Calculated properties

Within rVV10, Sb substituting for Te (site 1 of 2) in Hf2Se3Te [P3m1] (1 in 8) is found to have a substitution energy of 1.3 eV.

Within PET-OMat-S (machine-learned potential), Sc4SbTeS3 [Cm] is found to have a G_Hill of 37.36 GPa, a Young's modulus E in the Hill approximation of 92.91 GPa, a maximum phonon frequency at Γ (simulation cell) of 289.8 cm-1, an excess enthalpy over a mechanical mixture of C2/m Sc4SbTe4 and C2/m Sc4SbS4 of 8.693 meV per atom, a νH of 0.243 and a polycrystalline longitudinal sound velocity of 5.112 km/s.

A neutral W-on-Ti antisite (next to 8 Ti and 6 W) in Ti3W5 [C2/m] (24-atom cell, W-rich) was studied in DFT-PBEsol, where its formation energy E_f equals -0.3 eV.

Ag2ThBa2Se5 [C2/m] was studied in DFT-PBEsol, where its incompressibility equals 43 GPa.

Within rVV10, Zr3S2Se4 [P3m1] is found to have a G_Hill of 22.88 GPa, a Young's modulus E in the Hill approximation of 56.82 GPa, a second-order elastic constant C11 of 114.4 GPa and a second-order elastic constant C12 of 25.47 GPa.

ordered Y3Ta0.5Nb0.5O7 [C2] was studied in DFT (LDA) (remark: doubtful: it includes the strain energy of another functional's geometry), where its E_form equals -3.9 eV atom⁻¹.

Mo7V [P4/mmm] was studied in BEEF-vdW, where its mean density of states in a window of roughly ±0.4 eV centred on EF equals 0.577 states/eV per atom.

Within optB88-vdW, a (100)-oriented surface of AuTaHf [P4/nmm] (10.3 Å thick layer) (remark: doubtful: it includes the strain energy of another functional's geometry) is found to have a surface energy of 2.3 J m⁻².

Within DFT-PBEsol, BiInAu [P63mc] is found to have a second-order elastic constant C33 of 72.78 GPa, a second-order elastic constant C44 of 8.98 GPa, a νH of 0.448, a polycrystalline longitudinal sound velocity of 2.588 km/s, a vt (polycrystal) of 0.792 km/s and an elastic-constant Debye temperature TD of 90.74 K.

A Sn-on-Ga substitution in GaNiTa [P31m] (1 of 9 replaced) was studied in r2SCAN+SOC, where its mean density of states in a window of roughly ±0.4 eV centred on EF equals 0.560 states/eV per atom.

Zn4Ag4Li [I4/mmm] was studied in DFT-HSE06, where its calculated band gap equals 0.0 eV.

A (0001)-oriented surface of Cr3C2 [R-3c] (9.1 Å thick layer) was studied in DFT-PBEsol, where its mean density of states in a window of roughly ±0.2 eV centred on EF equals 0.839 states/eV per atom.

InB3N4 [P3m1] was studied in DFT-PBEsol, where its second-order elastic constant C33 equals 613.6 GPa, its second-order elastic constant C44 equals 131.6 GPa, its νH equals 0.258, its polycrystalline longitudinal sound velocity equals 9.310 km/s, its vt (polycrystal) equals 5.316 km/s and its elastic-constant Debye temperature TD equals 884.0 K.

Within PET-OMat-S+D3(BJ) (machine-learned potential), RhAgRb2Cl6 [P-3m1] is found to have an average volume per atom of 27 Å³ per atom.

Cr2CaSe4 [P2/m] was studied in r2SCAN+rVV10, where its maximum site-projected spin moment equals 3.082 μ_B.

Within DFT-PBEsol, the (100) surface of FePt4 [I4/m] (6.1 Å film) is found to have a magnetic moment of 0.8 μB per atom.

A neutral Th monovacancy in TiZrThO6 [Cm] (36-atom supercell, referenced to the pure elements) was studied in MACE-MPA-0+D3(BJ) (machine-learned potential), where its formation energy E_f equals 17.4 eV.

Within PET-OMat-S (machine-learned potential), a Mo-on-W substitution in WCo2Si2 [I4/mmm] (1 of 5 replaced) is found to have a substitution energy of -0.5 eV.

A neutral Ga monovacancy (site 1 of 2) in ordered Ga0.75Al0.25P0.5Sb0.5 [Cmm2] (supercell size: 32 atoms) was studied in DFT-HSE06, where its calculated largest Eg near the Fermi energy equals 0.238 eV and its calculated highest occupied to lowest unoccupied eigenvalue gap equals 0.000 eV.

A (010)-oriented surface of ZnIrZr2 [P21/m] (6.5 Å thick layer) was studied in DFT-r2SCAN, where its WF equals 3.9 eV.

Within DD-RSH-CAM, Pt4Zr3Sb4 [I-42m] is found to have a calculated largest Eg near the Fermi energy of 1.246 eV and a calculated highest occupied to lowest unoccupied eigenvalue gap of 1.246 eV.

Within PBEsol+DMFT, a neutral Mn monovacancy in VMnSe3 [Pm] (supercell size: 30 atoms) is found to have a maximum dynamically screened moment of a d shell in the paramagnetic state of 3.797 μ_B and a max. instantaneous d moment of 3.932 μ_B.

Within DFT-PBEsol, NiSbTe [P213] is found to have a mean density of states in a window of roughly ±0.4 eV centred on EF of 0.485 states/eV per atom, a G_Hill of 52.15 GPa, a Young's modulus E in the Hill approximation of 132.5 GPa, a second-order elastic constant C11 of 183.0 GPa, a second-order elastic constant C12 of 53.04 GPa and a second-order elastic constant C44 of 45.00 GPa.

Within DFT-r2SCAN, the (110) surface of CoFe [Pm-3m] (4.0 Å film) is found to have a surface energy of 2.7 J m⁻².